Simulation summary

| formula | case | theory | remark | result |
|---|---|---|---|---|
| silicon (001)-2x1 passivated with hydrogen except at the sites involved | reaction Ge2H5* + H* → GeH2* + GeH4(g) (elimination from an adsorbed fragment; the group's GeH3 leaves with the other site's H, and its Ge atom bonds to that site) at the two atoms of one dimer (Ge-Ge2H5 and Ge-H), in-plane supercell area of 2.36 nm² | transition-state theory on HSE06-D3(BJ)//r²SCAN+rVV10 | not checked against measurements; this method's largest rise lies between other states | log_10 of the elementary rate constant k in s⁻¹ for passage over the barrier at T = 400 °C -2.8; log_10 of the elementary rate constant k in s⁻¹ for passage over the barrier at T = 600 °C 1.2; log_10 of the elementary rate constant k in s⁻¹ for passage over the barrier at T = 800 °C 3.7; log_10 of the elementary rate constant k in s⁻¹ for passage over the barrier at T = 1000 °C 5.4 |
| H-Ge(111) surface with each top Ge atom singly terminated | etch step (*Ge)GeF3 → *GeF + GeF2(g) (GeF2 leaving), simulation cell of 1.25 nm² | transition-state theory on HSE06-D3(BJ)//r²SCAN+rVV10 | r2SCAN+rVV10 missed its lab check on barriers; the products lie above the transition state | log10 rate constant for passage through the transition state (s⁻¹, T = 25 °C) -7.9; log10 rate constant for passage through the transition state (s⁻¹, T = 250 °C) 1.1; log10 rate constant for passage through the transition state (s⁻¹, T = 600 °C) 5.9 |